Calculated properties

free pair of neutral zinc and arsenic atoms, lowest-energy state found, with respect to the isolated atoms / scalar-relativistic ωB97M-V (remark: not checked against measurements) / interaction energy (1.2 Å apart): 40.67 eV / interaction energy (1.3 Å apart): 26.09 eV / interaction energy (1.4 Å apart): 16.76 eV / interaction energy (1.5 Å apart): 10.67 eV / interaction energy (1.6 Å apart): 6.681 eV / interaction energy (1.8 Å apart): 2.387 eV
free pair of neutral nickel and technetium atoms, lowest-energy state found, with respect to the isolated atoms / scalar-relativistic CCSD(T) (remark: not checked against measurements) / interaction energy (0.3 Å apart): 7749.6 eV / interaction energy (0.35 Å apart): 5203.9 eV / interaction energy (0.4 Å apart): 3611.1 eV / interaction energy (0.45 Å apart): 2571.9 eV / interaction energy (0.5 Å apart): 1885.9 eV / interaction energy (0.6 Å apart): 1017.6 eV
an isolated pair of neutral Zn and Ag atoms, lowest electronic state found, relative to the separate atoms / scalar-relativistic r²SCAN (remark: not checked against measurements) / interaction energy (1.3 Å apart): 39.71 eV / interaction energy (1.4 Å apart): 24.89 eV / interaction energy (1.5 Å apart): 15.47 eV / interaction energy (1.6 Å apart): 9.460 eV / interaction energy (1.8 Å apart): 3.138 eV / interaction energy (2 Å apart): 0.590 eV
free pair of neutral iron and zirconium atoms, lowest-energy state found, with respect to the isolated atoms / scalar-relativistic CCSD(T) (remark: not checked against measurements) / interaction energy (0.35 Å apart): 4627.0 eV / interaction energy (0.4 Å apart): 3217.0 eV / interaction energy (0.45 Å apart): 2308.4 eV / interaction energy (0.5 Å apart): 1684.8 eV / interaction energy (0.6 Å apart): 947.7 eV / interaction energy (0.7 Å apart): 527.6 eV
free pair of neutral neon and osmium atoms, lowest-energy state found, with respect to the isolated atoms / scalar-relativistic PBE0 (remark: not checked against measurements) / interaction energy (0.6 Å apart): 604.9 eV / interaction energy (0.7 Å apart): 342.8 eV / interaction energy (0.8 Å apart): 205.1 eV
free pair of neutral nitrogen and neon atoms, lowest-energy state found, with respect to the isolated atoms / scalar-relativistic LDA (remark: not checked against measurements) / interaction energy (0.7 Å apart): 59.23 eV / interaction energy (0.8 Å apart): 34.29 eV / interaction energy (0.9 Å apart): 20.77 eV / interaction energy (1 Å apart): 13.29 eV / interaction energy (1.1 Å apart): 9.018 eV / interaction energy (1.2 Å apart): 6.478 eV
an isolated pair of neutral P and Cl atoms, lowest electronic state found, relative to the separate atoms / scalar-relativistic MP2 (remark: not checked against measurements) / interaction energy (0.45 Å apart): 871.1 eV / interaction energy (0.5 Å apart): 645.6 eV / interaction energy (0.6 Å apart): 380.7 eV / interaction energy (0.7 Å apart): 242.8 eV / interaction energy (0.8 Å apart): 163.9 eV / interaction energy (0.9 Å apart): 110.8 eV
free pair of neutral manganese and tellurium atoms, lowest-energy state found, with respect to the isolated atoms / scalar-relativistic ωB97M-V (remark: not checked against measurements) / interaction energy (0.7 Å apart): 639.6 eV / interaction energy (0.8 Å apart): 399.0 eV / interaction energy (0.9 Å apart): 258.3 eV / interaction energy (1 Å apart): 168.6 eV / interaction energy (1.1 Å apart): 109.3 eV / interaction energy (1.2 Å apart): 71.43 eV
an isolated pair of neutral Mg and W atoms, lowest electronic state found, relative to the separate atoms / scalar-relativistic PBE0 (remark: not checked against measurements; lacks spin-orbit coupling, which matters here) / interaction energy (2.6 Å apart): -0.630 eV
free pair of neutral sodium and rhodium atoms, lowest-energy state found, with respect to the isolated atoms / scalar-relativistic ωB97M-V (remark: not checked against measurements) / interaction energy (0.5 Å apart): 968.4 eV / interaction energy (0.6 Å apart): 538.5 eV / interaction energy (0.7 Å apart): 320.1 eV / interaction energy (0.8 Å apart): 199.7 eV / interaction energy (0.9 Å apart): 127.3 eV / interaction energy (1 Å apart): 81.11 eV
an isolated pair of neutral Ar and Pd atoms, lowest electronic state found, relative to the separate atoms / scalar-relativistic PBE0 (remark: not checked against measurements) / interaction energy (1.2 Å apart): 47.13 eV / interaction energy (1.3 Å apart): 30.69 eV / interaction energy (1.4 Å apart): 19.83 eV / interaction energy (1.5 Å apart): 12.63 eV / interaction energy (1.6 Å apart): 7.893 eV / interaction energy (1.8 Å apart): 2.863 eV
free pair of neutral nickel and mercury atoms, lowest-energy state found, with respect to the isolated atoms / scalar-relativistic Hartree-Fock (remark: not checked against measurements) / interaction energy (0.8 Å apart): 467.6 eV / interaction energy (0.9 Å apart): 288.0 eV / interaction energy (1 Å apart): 183.4 eV / interaction energy (1.1 Å apart): 119.5 eV / interaction energy (1.2 Å apart): 79.44 eV / interaction energy (1.3 Å apart): 53.45 eV
free pair of neutral krypton and silver atoms, lowest-energy state found, with respect to the isolated atoms / scalar-relativistic r²SCAN (remark: not checked against measurements) / interaction energy (0.3 Å apart): 10187.8 eV / interaction energy (0.35 Å apart): 6895.4 eV / interaction energy (0.4 Å apart): 4897.1 eV / interaction energy (0.45 Å apart): 3451.5 eV / interaction energy (0.5 Å apart): 2478.8 eV / interaction energy (0.6 Å apart): 1389.9 eV
an isolated pair of neutral In and Ir atoms, lowest electronic state found, relative to the separate atoms / scalar-relativistic LDA (remark: not checked against measurements; lacks spin-orbit coupling, which matters here) / interaction energy (1.8 Å apart): 4.568 eV / interaction energy (2 Å apart): -1.197 eV / interaction energy (2.2 Å apart): -3.300 eV / interaction energy (2.4 Å apart): -3.852 eV
free pair of neutral silicon and argon atoms, lowest-energy state found, with respect to the isolated atoms / scalar-relativistic Hartree-Fock (remark: not checked against measurements) / interaction energy (0.15 Å apart): 9135.6 eV / interaction energy (0.2 Å apart): 5275.9 eV / interaction energy (0.25 Å apart): 3320.2 eV / interaction energy (0.3 Å apart): 2256.3 eV / interaction energy (0.35 Å apart): 1640.1 eV / interaction energy (0.4 Å apart): 1199.8 eV
free pair of neutral helium and barium atoms, lowest-energy state found, with respect to the isolated atoms / scalar-relativistic ωB97M-V (remark: not checked against measurements) / interaction energy (0.35 Å apart): 672.1 eV / interaction energy (0.4 Å apart): 488.4 eV / interaction energy (0.45 Å apart): 366.8 eV / interaction energy (0.5 Å apart): 281.9 eV / interaction energy (0.6 Å apart): 172.5 eV / interaction energy (0.7 Å apart): 108.4 eV
an isolated pair of neutral Mg and Ba atoms, lowest electronic state found, relative to the separate atoms / scalar-relativistic CCSD(T) (remark: not checked against measurements) / interaction energy (1.2 Å apart): 66.49 eV / interaction energy (1.3 Å apart): 48.79 eV / interaction energy (1.4 Å apart): 35.69 eV / interaction energy (1.5 Å apart): 26.08 eV / interaction energy (1.6 Å apart): 19.15 eV / interaction energy (1.8 Å apart): 10.68 eV
an isolated pair of neutral Zr and Bi atoms, lowest electronic state found, relative to the separate atoms / scalar-relativistic r²SCAN (remark: not checked against measurements) / interaction energy (0.8 Å apart): 757.3 eV / interaction energy (0.9 Å apart): 468.5 eV / interaction energy (1 Å apart): 300.1 eV
an isolated pair of neutral Ca and Nb atoms, lowest electronic state found, relative to the separate atoms / scalar-relativistic PBE0 (remark: not checked against measurements) / interaction energy (2 Å apart): 1.370 eV / interaction energy (2.2 Å apart): 0.112 eV / interaction energy (2.4 Å apart): -0.563 eV
free pair of neutral argon and platinum atoms, lowest-energy state found, with respect to the isolated atoms / scalar-relativistic PBE0 (remark: not checked against measurements; lacks spin-orbit coupling, which matters here) / interaction energy (2.8 Å apart): 0.054 eV
an isolated pair of neutral C and W atoms, lowest electronic state found, relative to the separate atoms / scalar-relativistic ωB97M-V (remark: not checked against measurements; lacks spin-orbit coupling, which matters here) / interaction energy (0.8 Å apart): 122.9 eV / interaction energy (0.9 Å apart): 69.95 eV / interaction energy (1 Å apart): 38.81 eV / interaction energy (1.1 Å apart): 20.28 eV / interaction energy (1.2 Å apart): 9.027 eV / interaction energy (1.3 Å apart): 2.214 eV
free pair of neutral calcium and iodine atoms, lowest-energy state found, with respect to the isolated atoms / scalar-relativistic MP2 (remark: not checked against measurements) / interaction energy (0.25 Å apart): 10850.7 eV / interaction energy (0.3 Å apart): 7062.2 eV / interaction energy (0.35 Å apart): 4766.0 eV / interaction energy (0.4 Å apart): 3353.8 eV / interaction energy (0.45 Å apart): 2446.1 eV / interaction energy (0.5 Å apart): 1834.5 eV
free pair of neutral chlorine and xenon atoms, lowest-energy state found, with respect to the isolated atoms / scalar-relativistic ωB97M-V (remark: not checked against measurements) / interaction energy (0.6 Å apart): 970.1 eV / interaction energy (0.7 Å apart): 587.3 eV / interaction energy (0.8 Å apart): 378.2 eV / interaction energy (0.9 Å apart): 255.6 eV / interaction energy (1 Å apart): 176.3 eV / interaction energy (1.1 Å apart): 122.7 eV
free pair of neutral phosphorus and iodine atoms, lowest-energy state found, with respect to the isolated atoms / scalar-relativistic r²SCAN (remark: not checked against measurements) / interaction energy (0.6 Å apart): 874.2 eV / interaction energy (0.7 Å apart): 529.6 eV / interaction energy (0.8 Å apart): 328.9 eV / interaction energy (0.9 Å apart): 213.6 eV / interaction energy (1 Å apart): 144.0 eV / interaction energy (1.1 Å apart): 98.93 eV
free pair of neutral nickel and tantalum atoms, lowest-energy state found, with respect to the isolated atoms / scalar-relativistic MP2 (remark: not checked against measurements; lacks spin-orbit coupling, which matters here; far from CCSD(T), as second order isn't enough) / interaction energy (1.3 Å apart): 23.04 eV / interaction energy (1.4 Å apart): 11.23 eV / interaction energy (1.5 Å apart): 4.257 eV / interaction energy (1.6 Å apart): 1.143 eV / interaction energy (1.8 Å apart): -3.833 eV / interaction energy (2 Å apart): -4.745 eV
free pair of neutral fluorine and rhodium atoms, lowest-energy state found, with respect to the isolated atoms / scalar-relativistic LDA (remark: not checked against measurements) / interaction energy (1.1 Å apart): 25.99 eV / interaction energy (1.2 Å apart): 12.95 eV / interaction energy (1.3 Å apart): 4.947 eV / interaction energy (1.4 Å apart): 0.162 eV / interaction energy (1.5 Å apart): -2.717 eV / interaction energy (1.6 Å apart): -4.310 eV
free pair of neutral niobium and gold atoms, lowest-energy state found, with respect to the isolated atoms / scalar-relativistic ωB97M-V (remark: not checked against measurements) / interaction energy (0.35 Å apart): 10842.7 eV / interaction energy (0.4 Å apart): 7456.0 eV / interaction energy (0.45 Å apart): 5205.0 eV / interaction energy (0.5 Å apart): 3696.4 eV / interaction energy (0.6 Å apart): 2009.6 eV / interaction energy (0.7 Å apart): 1168.6 eV
free pair of neutral tin and barium atoms, lowest-energy state found, with respect to the isolated atoms / scalar-relativistic PBE0 (remark: not checked against measurements) / interaction energy (0.35 Å apart): 9968.8 eV / interaction energy (0.4 Å apart): 6975.1 eV / interaction energy (0.45 Å apart): 5004.0 eV / interaction energy (0.5 Å apart): 3684.7 eV / interaction energy (0.6 Å apart): 2046.3 eV / interaction energy (0.7 Å apart): 1216.3 eV
free pair of neutral carbon and krypton atoms, lowest-energy state found, with respect to the isolated atoms / scalar-relativistic Hartree-Fock (remark: not checked against measurements) / interaction energy (0.4 Å apart): 914.0 eV / interaction energy (0.45 Å apart): 662.3 eV / interaction energy (0.5 Å apart): 492.3 eV / interaction energy (0.6 Å apart): 291.7 eV / interaction energy (0.7 Å apart): 183.9 eV / interaction energy (0.8 Å apart): 117.5 eV
an isolated pair of neutral Br and Pd atoms, lowest electronic state found, relative to the separate atoms / scalar-relativistic PBE0 (remark: not checked against measurements) / interaction energy (2.2 Å apart): -2.452 eV
free pair of neutral neon and bismuth atoms, lowest-energy state found, with respect to the isolated atoms / scalar-relativistic PBE0 (remark: not checked against measurements) / interaction energy (0.6 Å apart): 722.4 eV / interaction energy (0.7 Å apart): 429.6 eV / interaction energy (0.8 Å apart): 268.6 eV
free pair of neutral beryllium and bismuth atoms, lowest-energy state found, with respect to the isolated atoms / scalar-relativistic PBE0 (remark: not checked against measurements; lacks spin-orbit coupling, which matters here) / interaction energy (1.4 Å apart): 11.37 eV / interaction energy (1.5 Å apart): 7.374 eV / interaction energy (1.6 Å apart): 4.523 eV / interaction energy (1.8 Å apart): 1.182 eV / interaction energy (2 Å apart): -0.247 eV / interaction energy (2.2 Å apart): -0.765 eV